{"compound": "low-density non-crystalline InGaZnO4 (mass density 4.75 g/cm³)", "system": "O atom (bonded to 2 Ga and 1 Zn; 2.92 Å from the defect) at an O vacancy holding one H (charge +1; as H on metal; the missing O was bonded to 2 In and 1 Ga; nearest metals Ga at 1.8 Å, In at 2.3 Å, In at 2.4 Å, Ga at 3.3 Å and Zn at 3.4 Å)", "method": "r2SCAN", "remark": "not checked against measurements; a learned potential made the glass; without the cell's charged background, about 0.2 eV higher per unit of positive charge; with the core hole its sign may differ", "ΔE_B(O 1s, initial state) with respect to the pristine-film O average [eV]": 0.58, "change in the atom's initial-state O 1s binding energy on introducing the defect [eV]": -0.04}
{"compound": "amorphous In-Ga oxide (In:Ga = 1:2)", "system": "O atom (bonded to 1 In and 2 Ga; 3.24 Å from the defect) at an O vacancy holding one H (charge -1; as H on metal; the missing O was bonded to 4 In; nearest metals In at 2.0 Å, In at 2.1 Å, In at 2.2 Å, In at 2.8 Å and Ga at 3.3 Å)", "method": "r2SCAN", "remark": "not checked against measurements; a learned potential made the glass; metals trap two of the electrons, and in HSE06 such forms are almost never as stable as charge +1; without the cell's charged background, about 0.2 eV higher per unit of positive charge; with the core hole its sign may differ", "ΔE_B(O 1s, initial state) with respect to the pristine-film O average [eV]": 0.58, "change in the atom's initial-state O 1s binding energy on introducing the defect [eV]": -0.04}
{"compound": "amorphous indium gallium zinc oxide with an atomic ratio of In:Ga:Zn = 4:1:1", "system": "O atom (bonded to 3 In and 1 Ga; 3.58 Å from the defect) at an O vacancy (charge 0; the missing O was bonded to 4 In; nearest metals In at 1.6 Å, In at 2.0 Å, In at 2.2 Å, In at 2.6 Å and Ga at 3.7 Å)", "method": "r2SCAN", "remark": "not checked against measurements; a learned potential made the glass; it may ionize in a larger cell; with the core hole its sign may differ", "ΔE_B(O 1s, initial state) with respect to the pristine-film O average [eV]": -0.06, "change in the atom's initial-state O 1s binding energy on introducing the defect [eV]": 0.06}
{"compound": "amorphous indium gallium zinc oxide with an atomic ratio of In:Ga:Zn = 5:1:6", "system": "O atom (bonded to 1 In, 1 Ga and 2 Zn; 3.45 Å from the defect) at interstitial H (charge -1; as a hydroxyl; nearest metals Zn at 2.4 Å, Zn at 2.5 Å, In at 2.7 Å, Zn at 2.9 Å and Zn at 3.3 Å)", "method": "r2SCAN", "remark": "not checked against measurements; a learned potential made the glass; it may ionize in a larger cell; metals trap two of the electrons, and in HSE06 such forms are almost never as stable as charge +1; without the cell's charged background, about 0.2 eV higher per unit of positive charge; with the core hole its sign may differ", "ΔE_B(O 1s, initial state) with respect to the pristine-film O average [eV]": 0.17, "change in the atom's initial-state O 1s binding energy on introducing the defect [eV]": 0.03}
{"compound": "amorphous indium zinc oxide with an atomic In:Zn ratio of 1:1", "system": "O atom (bonded to 1 In and 2 Zn; 3.68 Å from the defect) at interstitial H (charge -1; as a hydroxyl; nearest metals Zn at 2.5 Å, In at 2.6 Å, In at 2.7 Å, Zn at 2.8 Å and In at 2.8 Å)", "method": "r2SCAN", "remark": "not checked against measurements; a learned potential made the glass; it may ionize in a larger cell; metals trap two of the electrons, and in HSE06 such forms are almost never as stable as charge +1; includes a lasting rearrangement of the glass; without the cell's charged background, about 0.2 eV higher per unit of positive charge; with the core hole its sign may differ", "ΔE_B(O 1s, initial state) with respect to the pristine-film O average [eV]": -0.18, "change in the atom's initial-state O 1s binding energy on introducing the defect [eV]": -0.09}
{"compound": "amorphous In-Ga-Zn oxide (In:Ga:Zn = 1:3:2)", "system": "O atom (bonded to 3 Ga; to 1 In and 2 Ga without the defect; 3.36 Å from the defect) at an O vacancy (charge +2; the missing O was bonded to 1 In, 1 Ga and 1 Zn; nearest metals In at 2.4 Å, Zn at 2.4 Å, Ga at 3.2 Å, Ga at 3.3 Å and In at 3.4 Å)", "method": "r2SCAN", "remark": "not checked against measurements; a learned potential made the glass; includes a lasting rearrangement of the glass; without the cell's charged background, about 0.2 eV higher per unit of positive charge; with the core hole its sign may differ", "ΔE_B(O 1s, initial state) with respect to the pristine-film O average [eV]": 0.21, "change in the atom's initial-state O 1s binding energy on introducing the defect [eV]": 0.82}
{"compound": "amorphous indium gallium zinc oxide with an atomic ratio of In:Ga:Zn = 1:2:1", "system": "O atom (bonded to 1 In and 2 Ga; 2.71 Å from the defect) at an O vacancy holding one H (charge -1; as H on metal; the missing O was bonded to 3 In and 1 Ga; nearest metals Ga at 2.3 Å, In at 2.3 Å, In at 2.4 Å, In at 2.5 Å and Zn at 3.1 Å)", "method": "r2SCAN", "remark": "not checked against measurements; a learned potential made the glass; it may ionize in a larger cell; metals trap two of the electrons, and in HSE06 such forms are almost never as stable as charge +1; includes a lasting rearrangement of the glass; without the cell's charged background, about 0.2 eV higher per unit of positive charge; with the core hole its sign may differ", "ΔE_B(O 1s, initial state) with respect to the pristine-film O average [eV]": 0.34, "change in the atom's initial-state O 1s binding energy on introducing the defect [eV]": -0.11}
{"compound": "amorphous gallium zinc oxide with an atomic Ga:Zn ratio of 1:1", "system": "O atom (bonded to 3 Ga; 2.50 Å from the defect) at interstitial H (charge -1; as H on metal; nearest metals Zn at 1.6 Å, Zn at 1.9 Å, Ga at 2.2 Å, Ga at 3.0 Å and Ga at 3.1 Å)", "method": "r2SCAN", "remark": "not checked against measurements; a learned potential made the glass; usually not the lowest form at this charge; without the cell's charged background, about 0.2 eV higher per unit of positive charge; with the core hole its sign may differ", "ΔE_B(O 1s, initial state) with respect to the pristine-film O average [eV]": 0.71, "change in the atom's initial-state O 1s binding energy on introducing the defect [eV]": -0.16}
{"compound": "amorphous indium gallium zinc oxide with an atomic ratio of In:Ga:Zn = 2:1:2", "system": "O atom (bonded to 2 In, 1 Ga and 1 Zn; 2.90 Å from the defect) (the higher in shift of 2 such) at an O vacancy holding one H (charge +1; as H on metal; the missing O was bonded to 2 In and 2 Zn; nearest metals Zn at 1.8 Å, Zn at 1.9 Å, In at 2.2 Å, In at 2.6 Å and Ga at 3.4 Å)", "method": "r2SCAN", "remark": "not checked against measurements; a learned potential made the glass; without the cell's charged background, about 0.2 eV higher per unit of positive charge; with the core hole its sign may differ", "ΔE_B(O 1s, initial state) with respect to the pristine-film O average [eV]": 0.23, "change in the atom's initial-state O 1s binding energy on introducing the defect [eV]": 0.17}
{"compound": "amorphous indium gallium zinc oxide with an atomic ratio of In:Ga:Zn = 3:1:2", "system": "O atom (neighbours Ga at 1.82 Å (which has 4 O), In at 2.13 Å (5 O), In at 2.17 Å (6 O); 2.49 Å from the defect) at interstitial H (charge -1; as H on metal; nearest metals Ga at 1.7 Å, In at 1.9 Å, Zn at 2.2 Å, Ga at 3.0 Å and In at 3.4 Å)", "method": "r2SCAN", "remark": "not checked against measurements; a learned potential made the glass; the structure isn't a minimum in HSE06; usually not the lowest form at this charge; without the cell's charged background, about 0.2 eV higher per unit of positive charge; with the core hole its sign may differ", "ΔE_B(O 1s, initial state) with respect to the pristine-film O average [eV]": -0.66, "change in the atom's initial-state O 1s binding energy on introducing the defect [eV]": -0.48}
{"compound": "amorphous indium gallium oxide with an atomic In:Ga ratio of 1:1", "system": "O atom (bonded to 2 In and 1 Ga; 2.98 Å from the defect) at an O vacancy holding one H (charge +1; as H on metal; the missing O was bonded to 2 In and 2 Ga; nearest metals In at 2.2 Å, Ga at 2.4 Å, Ga at 2.4 Å, In at 2.8 Å and Ga at 3.4 Å)", "method": "r2SCAN", "remark": "not checked against measurements; a learned potential made the glass; without the cell's charged background, about 0.2 eV higher per unit of positive charge; with the core hole its sign may differ", "ΔE_B(O 1s, initial state) with respect to the pristine-film O average [eV]": 0.08, "change in the atom's initial-state O 1s binding energy on introducing the defect [eV]": -0.02}
{"compound": "amorphous indium gallium zinc oxide with an atomic ratio of In:Ga:Zn = 3:1:1", "system": "O atom (neighbours Ga at 1.89 Å (which has 4 O), Zn at 1.97 Å (3 O), Zn at 2.09 Å (5 O), In at 2.16 Å (5 O); 2.58 Å from the defect) at an O vacancy (charge +2; the missing O was bonded to 2 In and 2 Zn; nearest metals In at 2.2 Å, In at 2.3 Å, Zn at 2.4 Å, Zn at 2.8 Å and Zn at 3.0 Å)", "method": "r2SCAN", "remark": "not checked against measurements; a learned potential made the glass; without the cell's charged background, about 0.2 eV higher per unit of positive charge; with the core hole its sign may differ", "ΔE_B(O 1s, initial state) with respect to the pristine-film O average [eV]": 0.93, "change in the atom's initial-state O 1s binding energy on introducing the defect [eV]": 0.58}
{"compound": "amorphous indium gallium zinc oxide with an atomic ratio of In:Ga:Zn = 4:2:3", "system": "O atom (bonded to 1 In and 3 Zn; 3.82 Å from the defect) at an O vacancy holding two H (charge +2; as one H on metal and a hydroxyl; the missing O was bonded to 1 In, 1 Ga and 2 Zn; nearest metals Ga at 1.8 Å, Zn at 2.1 Å, In at 2.5 Å, Zn at 2.9 Å and Zn at 3.5 Å)", "method": "r2SCAN", "remark": "not checked against measurements; a learned potential made the glass; without the cell's charged background, about 0.2 eV higher per unit of positive charge; with the core hole its sign may differ", "ΔE_B(O 1s, initial state) with respect to the pristine-film O average [eV]": 0.04, "change in the atom's initial-state O 1s binding energy on introducing the defect [eV]": 0.21}
{"compound": "amorphous gallium zinc oxide with an atomic Ga:Zn ratio of 5:1", "system": "O atom (bonded to 2 Ga and 1 Zn; 3.42 Å from the defect) at interstitial H (charge -1; as a hydroxyl; nearest metals Ga at 2.4 Å, Ga at 2.6 Å, Ga at 2.6 Å, Ga at 2.8 Å and Zn at 2.8 Å)", "method": "r2SCAN", "remark": "not checked against measurements; a learned potential made the glass; it may ionize in a larger cell; metals trap two of the electrons, and in HSE06 such forms are almost never as stable as charge +1; includes a lasting rearrangement of the glass; without the cell's charged background, about 0.2 eV higher per unit of positive charge; with the core hole its sign may differ", "ΔE_B(O 1s, initial state) with respect to the pristine-film O average [eV]": -0.15, "change in the atom's initial-state O 1s binding energy on introducing the defect [eV]": -0.07}
{"compound": "amorphous indium gallium zinc oxide with an atomic ratio of In:Ga:Zn = 5:1:3", "system": "O atom (bonded to 2 In and 2 Zn; 3.66 Å from the defect) at interstitial H (charge +1; as a hydroxyl; nearest metals In at 2.5 Å, In at 2.5 Å, In at 3.0 Å, In at 3.0 Å and In at 3.0 Å)", "method": "r2SCAN", "remark": "not checked against measurements; a learned potential made the glass; without the cell's charged background, about 0.2 eV higher per unit of positive charge; with the core hole its sign may differ", "ΔE_B(O 1s, initial state) with respect to the pristine-film O average [eV]": 0.00, "change in the atom's initial-state O 1s binding energy on introducing the defect [eV]": -0.07}
{"compound": "amorphous indium gallium zinc oxide with an atomic ratio of In:Ga:Zn = 1:1:2", "system": "O atom (bonded to 1 Ga and 2 Zn; 3.08 Å from the defect) at an O vacancy holding two H (charge +2; as one H on metal and a hydroxyl; the missing O was bonded to 1 In, 1 Ga and 2 Zn; nearest metals In at 2.0 Å, Zn at 2.2 Å, Zn at 2.4 Å, Ga at 2.6 Å and Zn at 3.5 Å)", "method": "r2SCAN", "remark": "not checked against measurements; a learned potential made the glass; includes a lasting rearrangement of the glass; without the cell's charged background, about 0.2 eV higher per unit of positive charge; with the core hole its sign may differ", "ΔE_B(O 1s, initial state) with respect to the pristine-film O average [eV]": 0.41, "change in the atom's initial-state O 1s binding energy on introducing the defect [eV]": 0.49}
{"compound": "amorphous indium gallium zinc oxide with an atomic ratio of In:Ga:Zn = 2:1:1", "system": "O atom (bonded to 1 In, 1 Ga and 1 Zn; 2.76 Å from the defect) at an O vacancy (charge 0; the missing O was bonded to 1 In and 2 Ga; nearest metals In at 1.5 Å, Ga at 1.7 Å, Ga at 2.8 Å, Zn at 3.2 Å and Zn at 3.3 Å)", "method": "r2SCAN", "remark": "not checked against measurements; a learned potential made the glass; with the core hole its sign may differ", "ΔE_B(O 1s, initial state) with respect to the pristine-film O average [eV]": 0.23, "change in the atom's initial-state O 1s binding energy on introducing the defect [eV]": 0.21}
{"compound": "amorphous indium gallium zinc oxide with an atomic ratio of In:Ga:Zn = 3:2:1", "system": "O atom (neighbours Ga at 1.84 Å (which has 4 O), Zn at 2.14 Å (6 O), In at 2.27 Å (5 O), In at 2.31 Å (6 O); 3.29 Å from the defect) at an O vacancy (charge +2; the missing O was bonded to 2 In, 1 Ga and 1 Zn; nearest metals Zn at 2.5 Å, In at 2.8 Å, Ga at 2.8 Å, In at 3.3 Å and In at 3.5 Å)", "method": "r2SCAN", "remark": "not checked against measurements; a learned potential made the glass; includes a lasting rearrangement of the glass; without the cell's charged background, about 0.2 eV higher per unit of positive charge; with the core hole its sign may differ", "ΔE_B(O 1s, initial state) with respect to the pristine-film O average [eV]": 0.36, "change in the atom's initial-state O 1s binding energy on introducing the defect [eV]": 0.48}
{"compound": "Ga2O3 in the amorphous state", "system": "O atom (bonded to 3 Ga; 2.91 Å from the defect) at an O vacancy holding one H (charge +1; as H on metal; the missing O was bonded to 3 Ga; nearest metals Ga at 1.7 Å, Ga at 2.0 Å, Ga at 2.0 Å, Ga at 2.9 Å and Ga at 3.1 Å)", "method": "r2SCAN", "remark": "not checked against measurements; a learned potential made the glass; without the cell's charged background, about 0.2 eV higher per unit of positive charge; with the core hole its sign may differ", "ΔE_B(O 1s, initial state) with respect to the pristine-film O average [eV]": -0.15, "change in the atom's initial-state O 1s binding energy on introducing the defect [eV]": 0.01}